First-principles data

[DFT-PBEsol] single Mo adatom on Mo(110) with 25% of the surface-layer atoms replaced by Mn (remark: the added element's arrangement is assumed): distance to the nearest Mn atom (at its lowest site) = 2.16 Å, height above the clean surface's outermost atom (at its lowest site) = 1.52 Å, Bader charge (at its lowest site) = -0.06 e, magnitude of its Hirshfeld spin moment (at its lowest site) = 0.01 μB